DFT results

r2SCAN run on Σ5 (310)[001] symmetric tilt grain boundary in CsCl-type RuAl (remark: not checked against measurements) finished: W_sep (work of separation) = 3.66 J/m²
RPBE run on Σ7 (321)[-111] symmetric tilt grain boundary in CsCl-type RhAl (remark: not checked against measurements) finished: W_sep (work of separation) = 2.61 J/m²
RPBE run on Σ59 (553)[1-10] symmetric tilt grain boundary in CsCl-type NiAl (remark: not checked against measurements) finished: W_sep (work of separation) = 2.60 J/m²
PBEsol run on Σ5 (430)/(100)[001] asymmetric tilt grain boundary in diamond-cubic Si (remark: not checked against measurements) finished: W_sep (work of separation) = 2.63 J/m²
PBEsol run on (30-32)[1-210] symmetric tilt grain boundary in AlB2-type TiB2 (remark: not checked against measurements; the cut leaves faces that lie above the crystal's plain ones) finished: W_sep (work of separation) = 7.07 J/m²
HSE06 run on Σ51 (117)[1-10] symmetric tilt grain boundary in rock-salt MgO (remark: not checked against measurements) finished: W_sep (work of separation) = 1.07 J/m²
r2SCAN run on Σ73 (830)[001] symmetric tilt grain boundary in fcc Cu (remark: not checked against measurements) finished: W_sep (work of separation) = 2.78 J/m²
PBEsol run on the Σ9 (114)[1-10] symmetric tilt grain boundary in bcc Nb (remark: not checked against measurements; a lower structure may exist) finished: W_sep (work of separation) = 4.09 J/m²
PBEsol run on Σ5 (210)[001] symmetric tilt grain boundary in bcc Fe (remark: not checked against measurements; the boundary has opposed moments; the cleaved cell has opposed moments) finished: W_sep (work of separation) = 4.37 J/m²
PBEsol run on contact between two silicon-terminated (111) faces of fluorite-phase CoSi₂ with 8.2 boron atoms per square nanometer in between, bottom to top, close-packed rows parallel, leads twinned (remark: the same calculation in r2SCAN missed its lab check; an idealized interface; the parted faces rebuild) finished: work of separation at the weakest cut = 3.03 J/m²
r2SCAN run on Al-terminated θ-CuAl₂(110)/Al₂-terminated θ-CuAl₂(110) interface with 8.2 × 10¹⁴ C atoms/cm², stack given from the bottom upwards, close-packed rows aligned (remark: this method missed its lab check; an idealized interface; the parted faces rebuild; a lower structure may exist) finished: work of separation at the weakest cut = 2.11 J/m²
PBEsol run on Σ5 [001] asymmetric tilt CSL boundary joining the (740) and (810) planes in fcc aluminum (remark: not checked against measurements) finished: W_sep (work of separation) = 1.78 J/m²
PBEsol run on twin boundary on (40-43) in WC-type MoP (remark: not checked against measurements) finished: W_sep (work of separation) = 2.98 J/m²
PBEsol run on 7 H atoms/nm² at the interface between MnP-type NiSi(010) and MnP-type NiSi(010), stack given from the bottom upwards, close-packed rows aligned (remark: the same calculation in r2SCAN missed its lab check; an idealized interface; the parted faces rebuild; a lower structure may exist) finished: work of separation at the weakest cut = 3.21 J/m²
r2SCAN run on BCC Mo asymmetric tilt GB (Σ3, GB planes (11-1)/(-1-15), tilt axis [1-10]) (remark: not checked against measurements) finished: W_sep (work of separation) = 5.52 J/m²
r2SCAN run on the (11-23)[1-100] symmetric tilt grain boundary in hcp Hf (remark: not checked against measurements; the boundary is a wide layer) finished: W_sep (work of separation) = 3.45 J/m²
r2SCAN run on Σ41 (338)[1-10] symmetric tilt grain boundary in bcc W (remark: not checked against measurements) finished: W_sep (work of separation) = 5.44 J/m²
HSE06 run on the (301)[010] symmetric tilt grain boundary in rutile SnO2 (remark: not checked against measurements) finished: W_sep (work of separation) = 2.78 J/m²
r2SCAN run on Σ21(541)[-111] STGB in fcc Au (remark: not checked against measurements; may depend on the cell's size) finished: W_sep (work of separation) = 1.76 J/m²
r2SCAN run on FCC Rh symmetric tilt grain boundary (Σ29, tilt axis [001], plane (730)) (remark: not checked against measurements) finished: W_sep (work of separation) = 3.98 J/m²
PBEsol run on hcp Ru(0001) / hcp Ru(0001) interface with 3.5 C atoms per nm² inserted, stack given from the bottom upwards, close-packed rows aligned (remark: the same calculation in r2SCAN missed its lab check; an idealized interface) finished: work of separation at the weakest cut = 5.44 J/m²
PBEsol run on the (21-34) twin boundary in hcp Ti (remark: not checked against measurements; the boundary is a wide layer) finished: W_sep (work of separation) = 3.92 J/m²
PBEsol run on the Σ3 (110)/(114)[1-10] asymmetric tilt grain boundary in L12 Al3Sc (remark: not checked against measurements; a lower structure may exist) finished: W_sep (work of separation) = 2.64 J/m²
r2SCAN run on Σ3 (110) twist grain boundary in rock-salt TaC (remark: not checked against measurements) finished: W_sep (work of separation) = 3.56 J/m²
PBEsol run on Σ9 (110) twist grain boundary in fcc Ir (remark: not checked against measurements; the cut leaves faces that lie above the crystal's plain ones) finished: W_sep (work of separation) = 4.81 J/m²
HSE06 run on Σ3 (110) twist grain boundary in diamond-cubic Ge (remark: not checked against measurements) finished: W_sep (work of separation) = 1.77 J/m²
RPBE run on the Si-terminated fluorite NiSi2(111) / 14.3 O atoms per nm² / Si-terminated fluorite NiSi2(111) junction, listed from the bottom up, close-packed rows parallel, the two leads aligned (remark: the same calculation in r2SCAN missed its lab check; an idealized interface; the parted faces rebuild; a lower structure may exist) finished: work of separation at the weakest cut = 0.32 J/m²
PBEsol run on the (11-28) twin boundary in WC-type TaN (remark: not checked against measurements) finished: W_sep (work of separation) = 4.67 J/m²
RPBE run on Σ3 (110) twist grain boundary in CsCl-type IrAl (remark: not checked against measurements) finished: W_sep (work of separation) = 2.60 J/m²
RPBE run on (21-31) twinning boundary in the WC-type phase of WC (remark: not checked against measurements) finished: W_sep (work of separation) = 4.18 J/m²
HSE06 run on (-102) twin boundary in m-ZrO₂ (remark: not checked against measurements; the cut leaves faces that lie above the crystal's plain ones) finished: W_sep (work of separation) = 2.29 J/m²
PBEsol run on (401) TB in β-Ga₂O₃ (remark: not checked against measurements) finished: W_sep (work of separation) = 1.38 J/m²